{"compound": "WSi2 (C11b), (112)[1-10] symmetric tilt GB, Cl on Si site", "system": "one segregated atom for every 0.82 nm² of boundary", "method": "r2SCAN", "remark": "not checked against measurements", "free-surface minus interface segregation energy per solute atom (Rice-Wang, negative = embrittling), with the most stable site on either fracture surface [eV]": -2.97, "ΔW_sep (solute at its lowest-energy fracture-surface site) [J/m^2]": -0.58, "E_seg^FS (substitutional in bulk WSi2 → lowest-energy site on either fracture surface, negative = bound) [eV]": -5.45}
{"compound": "face-centered cubic Rh", "system": "point defect Sn_Rh", "method": "PBEsol", "remark": "this method missed its lab check", "formation energy relative to the unstrained crystal at -1.5% hydrostatic volume strain [meV]": 151, "formation energy relative to the unstrained crystal at +1.5% hydrostatic volume strain [meV]": -147, "ΔEf at -2% biaxial strain in the (111) plane [meV]": 292, "ΔEf at +2% biaxial strain in the (111) plane [meV]": -296, "change in defect formation energy at -1% strain under uniaxial stress along [100] [meV]": 37, "change in defect formation energy at +1% strain under uniaxial stress along [100] [meV]": -40}
{"compound": "O vacancy near the Si(001)/SiO2 boundary (model no. 2)", "system": "1.4 Å deep in the a-SiO2 layer measured from interface 1, bonded to 2 Si", "method": "HSE06", "remark": "one site in one model", "total spin moment in charge state 0 [μ_B]": 0.00, "d_min(Si–Si) across the vacancy, q = 0 [angstrom]": 2.44}
{"compound": "loss of H⁺ from the neutral complex [Cu(C4H4O6)(H2O)3] to give [Cu(C4H3O6)(H2O)3]⁻ in water", "system": "ligand, in any protonation state: L-tartrate", "method": "PBE0-D3(BJ)/SMD//B3LYP-D4 with 12 explicit outer waters", "remark": "the same calculation in ωB97M-V/SMD missed its lab check; the method's mean absolute error on like measurements is 2.2 log units", "−log Ka at 25 °C": 5.3}
{"compound": "Cu", "space_group": "Fm-3m", "system": "Al-Si pair (Al on Cu's site and Si on Cu's site), 108-site supercell, 2.70 Å apart, on lattice sites 2.53 Å apart, sharing 4 host neighbours", "method": "RPBE on rescaled r²SCAN geometries", "remark": "the same calculation in r2SCAN missed its lab check on indium's pairs in Cu and Ag", "binding energy (positive for attraction) [eV]": -0.110}
{"compound": "the gas-phase dissociation C2H5I⁻ (in loosely held pieces) → CH3CHI⁻ + H", "system": "parent molecule: iodoethane", "method": "ωB97M-V//ωB97X-D3(BJ)", "remark": "not checked against measurements", "dissociation energy at 0 K [eV]": 4.06}
{"compound": "bare RuAl(110) surface", "system": "I atom (bonded to Si; one of 2 alike) of intact adsorbed SiI4, adsorbate coverage of 1.00 per nm²", "method": "RPBE ΔSCF on r²SCAN+rVV10 geometries", "remark": "its lab check passed, but had no case like this; at best metastable, as a reacted form is lower; a charge-transfer final state, so the main line may lie higher", "iodine 3d5/2 electron binding energy below the Fermi level after calibration against a single experimental peak [eV]": 619.08}
{"compound": "bond-breaking step that turns adsorbed Ti(NH2)Br4 into adsorbed Ti(NH2)Br3 plus bromine adatom on N/Ti-terminated TiN(100)", "method": "harmonic transition-state theory on rev-vdW-DF2", "remark": "this method missed its lab check on barriers", "log10 of the forward rate constant in s⁻¹ at 200 °C": 7.4, "log10 of the forward rate constant in s⁻¹ at 300 °C": 8.3, "log10 of the forward rate constant in s⁻¹ at 400 °C": 8.9, "log10 of the reverse reaction rate per site in s⁻¹ at unit coverages and 300 °C": 0.5}
{"compound": "the gas-phase dissociation HfCp(OH)2 → Hf(OH)2 + Cp", "method": "B2GP-PLYP-D3(BJ)//ωB97X-D3(BJ)", "remark": "not checked against measurements", "BDE(0 K) [eV]": 4.33}
{"compound": "amorphous InGaZnO4 surface with an OH density of 6.9 nm⁻²", "system": "reaction O-Ti(NMe2)3* + H2O → O-Ti(NMe2)2(OH)* + HNMe2 (co-reactant's ligand exchange; following O-H* + Ti(NMe2)4 → O-Ti(NMe2)3* + HNMe2; the grafted Ti is bonded to two O of the surface), slab model with a 1.16 nm² lateral cell", "method": "r²SCAN+rVV10", "remark": "one patch of a glass that a learned potential made", "ZPE contribution to the surface reaction barrier Ea, referenced to the adsorbed reactant [eV]": -0.07, "ΔZPE of the transition state relative to the separated reactants [eV]": 0.04, "ZPE shift of the initial-state adsorption energy (before reaction) [eV]": 0.11, "ZPE correction to the reaction energy, separated reactants → separated products [eV]": 0.07}
{"compound": "the gas-phase dissociative electron attachment e⁻ + iPrNH2 → iPr + NH2⁻", "system": "parent molecule: isopropylamine", "method": "B2GP-PLYP-D3(BJ)//ωB97X-D3(BJ)", "remark": "not checked against measurements", "thermochemical threshold Eth(0 K) [eV]": 2.85}
{"compound": "a shorted capacitor of wurtzite AlN (0001) between Si-ended CoSi2(001) electrodes", "system": "8 cation planes thick, fluorite-type CoSi2 strained to fit the film, abrupt single-domain model", "method": "r²SCAN+rVV10", "remark": "not checked against measurements; an electrode reconstructed", "out-of-plane polarization at the film center normalized to the bulk value [%]": 102}
{"compound": "aqueous cleavage of the Ge-O bond of Ge(GeH3)3-OH (a cluster model of germanium) by F⁻", "system": "microsolvated by 3 extra waters, 1 mol/L etchant, associative route", "method": "r²SCAN-D4/SMD//B3LYP-D4", "remark": "this method missed its lab check", "Δ‡G at 25 °C (greatest increase from the reactants or any preceding local minimum) [kJ mol⁻¹]": 67.4, "log10(k_Eyring/s⁻¹) per bond at 25 °C with 1 mol/L etchant": 1.0}
{"compound": "diamond-cubic Ge", "system": "point defect Sn_Ge, N_defect = 1E+20 cm-3, zero defect charge", "method": "PBEsol (partly with r²SCAN force constants) + T-matrix and Boltzmann transport", "remark": "the same calculation in r2SCAN missed its lab check; the host's gap nearly or wholly closes in this functional", "relative lowering of the 300 K lattice thermal conductivity [%]": 18, "excess thermal resistivity at 300 K [m K/kW]": 4.5}
{"compound": "β-Si3N4(0001) with NH2 and NH coverages of 6.0 and 6.0 nm⁻²", "system": "band of the antisymmetric N-H stretch of weakly hydrogen-bonded NH2 bonded to Si (one mode per cell) at the reacting site after the step N-H* + SiMe3Cl → N-SiMe2Cl* + CH4, computational cell 1.5 nm² in area", "method": "HSE06-D3(BJ)", "remark": "the product may have lower forms", "average length of the stretching bonds [angstrom]": 1.010}
{"compound": "bare W(110) slab", "system": "surface W atom (bonded to 10 W, and to N of the adsorbate; 0.1 Å above the adsorbate-free surface's top heavy atom; one of 2 alike) beside reacted Hf(NMe2)4 (split into C8H23HfN4 (on W) and H (on W)), adsorbate coverage of 0.88 per nm²", "method": "RPBE ΔSCF on r²SCAN+rVV10 geometries", "remark": "its lab check passed, but had no case like this; other products may be lower", "tungsten 4f7/2 electron binding energy below the Fermi level after calibration against a single experimental peak [eV]": 31.18, "W 4f7/2 binding energy shift relative to the substrate peak [eV]": -0.21}